DFT results

[r²SCAN+rVV10 on r²SCAN geometries] zinc sulfide (ZnS) (space group F-43m), mode I cleavage on (111), with a stepped cut in a cell of 7.63 × 7.63 Å at 60° (remark: not checked against measurements; may be of another magnetic state; may depend on the slab's thickness): relaxed cleavage energy (sum over both faces, most stable structure found in r2SCAN) = 1.811 J m-2
[r²SCAN+rVV10] clean Ge(001)-(2×1) surface, εxx = εyy = −3.0%, neutral Si atom on Ge's site, 1.20 nm² cell (remark: this method missed its lab check): ΔE(9→6), negative when favorable = 0.00 eV